Within DFT-r2SCAN, α-PbO2-type GeO2 (Pbcn, #60) (+3% shear deformation between [010] and [100]) is found to have an energy difference ΔE with respect to the unstrained lattice of 4.555 meV atom⁻¹ and a τ_shear of 5.314 GPa.

Mg3N2 (P6_3/mmc, #194) (ε_biax = +2% in the (0001) plane) was studied in SCAN+rVV10, where its energy difference ΔE with respect to the unstrained lattice equals 8.669 meV atom⁻¹ and its half-trace of the in-plane stress tensor (compression negative) equals 5.541 GPa.

Within PET-OMAD-S (machine-learned potential), MgCdSeS (Pmm2, #25) (-2.25% biaxial strain parallel to (001), zero out-of-plane strain) is found to have an energy difference ΔE with respect to the unstrained lattice of 11.24 meV atom⁻¹ and a half-trace of the in-plane stress tensor (compression negative) of -4.222 GPa.

Na2TaBiO6 (R3, #146) (ε_biax = +0.8% in the (0001) plane) was studied in DFT-r2SCAN, where its energy difference ΔE with respect to the unstrained lattice equals 1.121 meV atom⁻¹ and its half-trace of the in-plane stress tensor (compression negative) equals 1.833 GPa.

BeZnSe2 (P3m1) (-3% uniaxial strain along [0001]) was studied in DFT-PBEsol, where its energy difference ΔE with respect to the unstrained lattice equals 8.005 meV atom⁻¹ and its uniaxial stress σ (positive in tension) equals -4.290 GPa.

AlSiP (P3m1, #156) (ε_biax = -4.5% in the (0001) plane) was studied in PBEsol+D3(BJ), where its energy difference ΔE with respect to the unstrained lattice equals 53.74 meV atom⁻¹ and its half-trace of the in-plane stress tensor (compression negative) equals -9.995 GPa.

Within DFT-PBEsol, CsAgSnCl6 (P312, #149) (+6.75% shear deformation between [11-20] and [1-100]) is found to have an energy difference ΔE with respect to the unstrained lattice of 2.022 meV atom⁻¹ and a τ_shear of 0.288 GPa.

Mg2STe (P3m1) (-3% uniaxial strain along [0001]) was studied in DFT (LDA), where its energy difference ΔE with respect to the unstrained lattice equals 3.501 meV atom⁻¹ and its uniaxial stress σ (positive in tension) equals -1.310 GPa.

Within rev-vdW-DF2, Na3H2At (I4/mmm) (+2% biaxial strain in the (001) plane) is found to have an energy difference ΔE with respect to the unstrained lattice of 2.784 meV atom⁻¹ and a half-trace of the in-plane stress tensor (compression negative) of 0.971 GPa.

Within rigid-ion Morse (force field), Mg3ZnO4 (P4/nmm) (-2.25% biaxial strain in the (001) plane) is found to have an energy difference ΔE with respect to the unstrained lattice of 10.89 meV atom⁻¹ and a half-trace of the in-plane stress tensor (compression negative) of -8.735 GPa.

Within DFT-PBEsol, stannite Cu2CdSnS4 (I-42m, #121) (ε_[100] = +1.2%, uniaxial) is found to have an energy difference ΔE with respect to the unstrained lattice of 0.390 meV atom⁻¹ and a uniaxial stress σ (positive in tension) of 0.511 GPa.

Within DFT-r2SCAN, ordered MgSe0.25Te0.75 (I-42m, #121) (ε_biax = -1.6% in the (001) plane) is found to have an energy difference ΔE with respect to the unstrained lattice of 2.125 meV atom⁻¹ and a half-trace of the in-plane stress tensor (compression negative) of -0.682 GPa.

Within DFT-PBEsol, MgSnBr6 (R-3, #148) (ε_biax = +3% in the (0001) plane) is found to have an energy difference ΔE with respect to the unstrained lattice of 4.611 meV atom⁻¹ and a half-trace of the in-plane stress tensor (compression negative) of 0.796 GPa.

MgZn5S4Se2 (P3m1, #156) (ε_biax = -1% in the (0001) plane) was studied in optPBE-vdW, where its energy difference ΔE with respect to the unstrained lattice equals 1.878 meV atom⁻¹ and its half-trace of the in-plane stress tensor (compression negative) equals -1.270 GPa.

Within Stillinger-Weber (force field), Hg2Zn3S2Te3 (R3m, #160) (ε_biax = -0.5% in the (10-10) plane) is found to have an energy difference ΔE with respect to the unstrained lattice of 0.409 meV atom⁻¹ and a half-trace of the in-plane stress tensor (compression negative) of -0.485 GPa.

delafossite LaCuO2 (R-3m) (-2.4% biaxial strain in the (0001) plane) was studied in PET-OMAD-S (machine-learned potential), where its energy difference ΔE with respect to the unstrained lattice equals 7.381 meV atom⁻¹ and its half-trace of the in-plane stress tensor (compression negative) equals -1.932 GPa.

Within Tersoff (force field), GeSi2 (P-3m1, #164) (+3% biaxial strain parallel to (0001), zero out-of-plane strain) is found to have an energy difference ΔE with respect to the unstrained lattice of 24.79 meV atom⁻¹ and a half-trace of the in-plane stress tensor (compression negative) of 5.957 GPa.

Sr2CaPbTe4 (P2/m, #10) (ε_[001] = +1.5%, uniaxial) was studied in DFT-r2SCAN, where its energy difference ΔE with respect to the unstrained lattice equals 1.216 meV atom⁻¹ and its uniaxial stress σ (positive in tension) equals 0.730 GPa.

Cs2La2SSe3 (P3m1, #156) (ε_biax = +0.75% in the (0001) plane) was studied in DFT-r2SCAN, where its energy difference ΔE with respect to the unstrained lattice equals 0.882 meV atom⁻¹ and its half-trace of the in-plane stress tensor (compression negative) equals 0.527 GPa.

Within DFT-r2SCAN, AlGaTe3 (Cc, #9) (ε_biax = -1% in the (100) plane) is found to have an energy difference ΔE with respect to the unstrained lattice of 1.292 meV atom⁻¹ and a half-trace of the in-plane stress tensor (compression negative) of -0.656 GPa.

Al2B3N5 (R3m, #160) (ε_biax = -2.25% in the (0001) plane) was studied in DFT-PBEsol, where its energy difference ΔE with respect to the unstrained lattice equals 16.71 meV atom⁻¹ and its half-trace of the in-plane stress tensor (compression negative) equals -16.23 GPa.

Within PBEsol+D4, Ca3SeC3 (Cmmm, #65) (ε_[010] = +0.5%, uniaxial) is found to have an energy difference ΔE with respect to the unstrained lattice of 0.256 meV atom⁻¹ and a uniaxial stress σ (positive in tension) of 0.808 GPa.

Cd2Mg3S2Te3 (R3m, #160) (ε_biax = +2% in the (0001) plane) was studied in PET-MAD-S 1.6 (machine-learned potential), where its energy difference ΔE with respect to the unstrained lattice equals 5.441 meV atom⁻¹ and its half-trace of the in-plane stress tensor (compression negative) equals 1.443 GPa.

Within MACE-MPA-0+D3(BJ) (machine-learned potential), CsTiO6I (P312) (-3% biaxial strain in the (0001) plane) is found to have an energy difference ΔE with respect to the unstrained lattice of 19.21 meV atom⁻¹ and a half-trace of the in-plane stress tensor (compression negative) of -6.037 GPa.

Within DFT (LDA), CsBrF6 (R-3m, #166) (ε_biax = +2.25% in the (11-20) plane) is found to have an energy difference ΔE with respect to the unstrained lattice of 2.014 meV atom⁻¹ and a half-trace of the in-plane stress tensor (compression negative) of 0.860 GPa.

Pt2Cu5Ni (I4/mmm, #139) (+2% biaxial strain parallel to (100), zero out-of-plane strain) was studied in DFT-HSE06, where its energy difference ΔE with respect to the unstrained lattice equals 11.38 meV atom⁻¹ and its half-trace of the in-plane stress tensor (compression negative) equals 6.849 GPa.

SnSi5 (P3m1, #156) (ε_biax = +1.5% in the (0001) plane) was studied in GFN1-xTB (tight binding), where its energy difference ΔE with respect to the unstrained lattice equals 4.781 meV atom⁻¹ and its half-trace of the in-plane stress tensor (compression negative) equals 2.135 GPa.

β-TeO3 (ε_biax = -1.6% in the (10-10) plane) was studied in rMS-RPBEl, where its energy difference ΔE with respect to the unstrained lattice equals 5.677 meV atom⁻¹ and its half-trace of the in-plane stress tensor (compression negative) equals -4.300 GPa.

wurtzite AlN (P6_3mc, #186) (ε_[0001] = -0.5%, uniaxial) was studied in DFT (LDA), where its energy difference ΔE with respect to the unstrained lattice equals 0.259 meV atom⁻¹ and its uniaxial stress σ (positive in tension) equals -1.638 GPa.

Within DFT-PBEsol, FrYSe2 (R-3m) (+1.6% uniaxial strain along [11-20], other dimensions held) is found to have an energy difference ΔE with respect to the unstrained lattice of 1.687 meV atom⁻¹ and a uniaxial stress σ (positive in tension) of 1.041 GPa.

ordered AlAs0.8Sb0.2 (I-4m2, #119) (ε_[001] = -1%, uniaxial) was studied in DFT-PBEsol, where its energy difference ΔE with respect to the unstrained lattice equals 0.497 meV atom⁻¹ and its uniaxial stress σ (positive in tension) equals -0.636 GPa.

SrTiPt2Ga (I-4m2, #119) (-1.5% biaxial strain parallel to (001), zero out-of-plane strain) was studied in PET-OMAD-S (machine-learned potential), where its energy difference ΔE with respect to the unstrained lattice equals 6.054 meV atom⁻¹ and its half-trace of the in-plane stress tensor (compression negative) equals -3.397 GPa.